Computed values

formula; symmetry; system; functional; remark; result
Si adatom on Ni/Si-terminated fluorite NiSi2(331); -; ideal cut, lowest-energy termination; r2SCAN + transition-state theory with r2SCAN vibrations; "this method missed its lab check on pure metals' adatoms; this ideal face wouldn't be stable in equilibrium"; log10[Dd (cm²/s)] along [-110] at T = 300 °C -8.6
Cu adatom on Al-terminated D513 Cu2Al3(0001); -; ideal cut; r2SCAN + transition-state theory with an assumed prefactor; "this method missed its lab check on pure metals' adatoms; no saddle was resolved above the path's highest minimum; the saddle point is unconfirmed; another, rearranged cut of this plane is lower; this ideal face wouldn't be stable in equilibrium"; log10 of the defect diffusion coefficient in cm²/s at 300 °C -13.0
Pd2Al3; P-3m1; Pd on Al's site paired with one Al vacancy; PBEsol + transition-state theory with r2SCAN vibrations; "the same calculation in r2SCAN missed its lab check on diffusion in compounds; its lowest form is 2 × Al vacancy plus Pd interstitial; a lower path may exist"; log10 Dd ∥ c (defect diffusivity in cm²/s, T = 300 °C) -11.2
Al6Re; Cmcm; Al-Re divacancy; RPBE + transition-state theory with r2SCAN vibrations; "the same calculation in r2SCAN missed its lab check on diffusion in compounds; a lower path may exist; may depend on the cell's size"; log10 Dd ∥ c (defect diffusivity in cm²/s, T = 300 °C) -25.1
TiSi2; Fddd, no. 70; V_Ti center, with a the shortest axis and c the longest; PBEsol + transition-state theory with r2SCAN vibrations; the same calculation in r2SCAN missed its lab check on diffusion in compounds; log10 Dd ∥ b (defect diffusivity in cm²/s, T = 300 °C) -33.9
Rh vacancy on Rh-terminated Pnma Rh2Si(100); -; ideal cut, lowest-energy termination; RPBE + transition-state theory with r2SCAN vibrations; "the same calculation in r2SCAN missed its lab check on pure metals' adatoms; a lower path may exist; a lower form of the defect may exist"; "log10 of the single-defect diffusivity transverse to [010] in cm² s⁻¹ at 300 °C -18.8; log₁₀ δD (surface mass transport, cm³/s, 100 °C, across [010], stoichiometric) -40.2; log₁₀ δD (surface mass transport, cm³/s, 300 °C, across [010], stoichiometric) -29.2; log₁₀ δD (surface mass transport, cm³/s, 400 °C, across [010], stoichiometric) -26.1"
Lu vacancy on the Lu/Si-terminated (001) surface of CrB-type LuSi; -; ideal cut; RPBE + transition-state theory with r2SCAN vibrations; "the same calculation in r2SCAN missed its lab check on pure metals' adatoms; this ideal face wouldn't be stable in equilibrium"; "log10[Dd (cm²/s)] along [100] at T = 300 °C -16.1; base-10 logarithm of the surface mass-transport coefficient δD in cm³ s⁻¹ in the [100] direction at 100 °C, stoichiometric material -42.8; base-10 logarithm of the surface mass-transport coefficient δD in cm³ s⁻¹ in the [100] direction at 300 °C, stoichiometric material -31.3; base-10 logarithm of the surface mass-transport coefficient δD in cm³ s⁻¹ in the [100] direction at 400 °C, stoichiometric material -28.1"
Cu surface vacancy at the fcc Cu (111) surface; -; ideal cut; r2SCAN + transition-state theory with r2SCAN vibrations; this method missed its lab check on pure metals' adatoms; "log10 of the defect diffusion coefficient in cm²/s at 300 °C -8.6; base-10 logarithm of the surface mass-transport diffusivity δD (cm³/s) at 100 °C -31.2; base-10 logarithm of the surface mass-transport diffusivity δD (cm³/s) at 300 °C -23.6; base-10 logarithm of the surface mass-transport diffusivity δD (cm³/s) at 400 °C -21.5"
RhSi; Pnma, no. 62; V_Si center; RPBE + transition-state theory with r2SCAN vibrations; the same calculation in r2SCAN missed its lab check on diffusion in compounds; log10 Dd ∥ b (defect diffusivity in cm²/s, T = 300 °C) -9.6
HfSi; Pnma, no. 62; Hf_i center; r2SCAN + transition-state theory with r2SCAN vibrations; "this method missed its lab check on diffusion in compounds; its lowest form is Hf on Si's site plus Si interstitial; a lower path may exist"; log10 of the defect diffusion coefficient along the a axis in cm²/s at 300 °C -18.3
the Al adatom on Al-terminated D022 Al3Hf(101); -; ideal cut, lowest-energy termination; PBEsol + transition-state theory with r2SCAN vibrations; the same calculation in r2SCAN missed its lab check on pure metals' adatoms; "log10 of the single-defect diffusivity transverse to [010] in cm² s⁻¹ at 300 °C -3.8; log₁₀ δD (surface mass transport, cm³/s, 100 °C, across [010], stoichiometric) -24.9; log₁₀ δD (surface mass transport, cm³/s, 300 °C, across [010], stoichiometric) -19.3; log₁₀ δD (surface mass transport, cm³/s, 400 °C, across [010], stoichiometric) -17.7"
ZrSi; Cmcm, no. 63; V_Zr-V_Si divacancy; PBEsol + transition-state theory with r2SCAN vibrations; the same calculation in r2SCAN missed its lab check on diffusion in compounds; log10 Dd ∥ c (defect diffusivity in cm²/s, T = 300 °C) -18.0